According to BEEF-vdW, a neutral B interstitial in Zr3Pt4Si4 in Immm (33-atom cell, from the pure elements) (remark: doubtful: it includes the strain energy of another functional's geometry) has a formation energy of 2.19 eV.

According to MACE-MPA-0 (machine-learned potential), a neutral Sb vacancy in SrPtSb in P-6m2 (24-atom cell, from the pure elements) has a formation energy of 2.60 eV.

At the r²SCAN+rVV10 level, a neutral Ni-on-Rh antisite defect (site 3 of 3) in Rh5Ni2 in I4/mmm, #139 (Rh-rich case, periodic cell with 35 atoms) (remark: doubtful: it includes the strain energy of another functional's geometry) shows a formation energy of 0.03 eV.

At the MACE-MPA-0 (machine-learned potential) level, a neutral Ga vacancy defect (site 8 of 8) in In2Ga8P5Sb5 in Cm, #8 (supercell size: 40 atoms, reference: pure elements) shows a formation energy of 0.99 eV.

According to r²SCAN+SOC, a neutral Pt vacancy (site 1 of 4) in TiPt9Pd2 in P4/mmm (24-atom cell, from the pure elements) (remark: doubtful: it includes the strain energy of another functional's geometry) has a formation energy of 1.54 eV.

According to rVV10, a neutral Rh vacancy defect in BaRhAl6 in P4/mmm, #123 (supercell size: 32 atoms, reference: pure elements) (remark: doubtful: it includes the strain energy of another functional's geometry) has a formation energy of 3.06 eV.

According to HSE06 hybrid DFT, a neutral Sc-on-In antisite defect (site 3 of 4) in ScIn4GaN6 in Cm, #8 (supercell size: 36 atoms, reference: pure elements) has a formation energy of -3.79 eV.

According to r2SCAN meta-GGA, a neutral O vacancy (site 3 of 4) in Mg3Cd3Zn2O8 in C2/m (32-atom cell, from the pure elements) has a formation energy of 4.16 eV.

At the PET-OMat-S (machine-learned potential) level, a neutral Te interstitial in La3Bi2Te in P-3m1 (24-atom cell, from the pure elements) shows a formation energy of 1.59 eV.

According to DFT (PBEsol), neutral N in an interstitial position in Sr5Ge2Si in I4/mcm, #140 (supercell size: 32 atoms, reference: pure elements) has a formation energy of -1.11 eV.

According to HSE06 hybrid DFT, a neutral Si-on-Ge antisite defect in SnGe4SiN8 in F-43m, #216 (supercell size: 28 atoms, reference: pure elements) (remark: doubtful: it includes the strain energy of another functional's geometry) has a formation energy of -2.29 eV.

At the r²SCAN-L level, a neutral Rb-on-Ag antisite in FrRb2Ag3Sb2 in R-3m (32-atom cell, from the pure elements) (remark: doubtful: it includes the strain energy of another functional's geometry) shows a formation energy of 0.87 eV.